{"formula": "cubic Ru (ruthenium)", "sg": "Fm-3m", "case": "tensile axis [111], superimposed isotropic tension held at 2 GPa, remaining stresses relaxed, with the hydrostatically expanded crystal as the stress and strain reference", "xc": "r2SCAN meta-GGA", "remark": "past the first instability in r2SCAN", "lowest phonon frequency (over a small supercell's wavevectors without the translations, negative if imaginary, at 5% tensile strain) [THz]": -1.86, "lowest phonon frequency (over a small supercell's wavevectors without the translations, negative if imaginary, at 10% tensile strain) [THz]": -4.43, "lowest phonon frequency (over a small supercell's wavevectors without the translations, negative if imaginary, at 15% tensile strain) [THz]": -5.35}
{"formula": "alpha-Al2O3", "sg": "R-3c", "case": "Ca on Al's site next to Si on Al's site, charge +1, spin 1/2, about C1 symmetry, nucleus: O with 4 Al at 1.84 to 1.98 Å, 2.8 Å from the atom with the most spin", "xc": "HSE06 hybrid DFT", "principal ¹⁷O hyperfine value (smallest in size) [MHz]": 0.75, "principal ¹⁷O hyperfine value (middle in size) [MHz]": 0.80, "principal ¹⁷O hyperfine value (largest in size) [MHz]": -11.8, "core-polarization part of the isotropic ¹⁷O hyperfine coupling [MHz]": 3.29}
{"formula": "gaseous VO(OiPr)2", "case": "name: diisopropoxooxovanadium", "xc": "G0W0@ωB97X-D3(BJ)//ωB97X-D3(BJ)", "remark": "not checked against measurements", "binding energy of occupied level 1 (counted from the highest, with levels of like energy grouped) [eV]": 8.6, "binding energy of occupied level 2 (counted from the highest, with levels of like energy grouped) [eV]": 10.5, "binding energy of occupied level 3 (counted from the highest, with levels of like energy grouped) [eV]": 11.0, "binding energy of occupied level 4 (counted from the highest, with levels of like energy grouped) [eV]": 11.3, "binding energy of occupied level 5 (counted from the highest, with levels of like energy grouped) [eV]": 11.8, "binding energy of occupied level 6 (counted from the highest, with levels of like energy grouped) [eV]": 12.3}
{"formula": "a-SiO2 carrying 1.4 free OH nm⁻²", "case": "ligand transfer O* + GeF4 → O-GeF3* + F*, which hands F to a top Si atom (originally bonded to 4 O), 1.45 nm² slab cell", "xc": "ωB97M-V//r2SCAN+rVV10 with a CCSD(T) cluster correction", "remark": "not checked against measurements; one patch of a glass that a learned potential made; the site is in a strained three-membered ring; the surface is metastable, as it has a lower form", "adsorption energy before reaction (negative if bound) [eV]": -0.53, "reaction energy (from the separated reactants to the product) [eV]": -2.08}